Simulation summary

4H-SiC, O(C)–As(Si) center, 4H, q = +1, Cs symmetry / RPBE at r²SCAN's lattice / average O–Si bond length over 3 bonds to the defect O: 1.822 Å